DFT results

r2SCAN+rVV10 gives BaSrMgZnSi2 (Pmm2) (1 + 1 superlattice) a R(589 nm) of 50.97 %, an optical extinction coefficient at a wavelength of 589 nm of 2.470, a refractive index at 193 nm of 0.748 and an optical extinction coefficient at a wavelength of 193 nm of 1.815.

mBEEF predicts that NbWFe2Co8 (P-4m2) (1 + 1 superlattice) has an electronic density of states near the Fermi level (within about 0.4 eV) of 0.989 states/eV per atom, a spin polarisation near the Fermi level of -47.01 % and a largest atomic spin magnetic moment of 2.827 μ_B.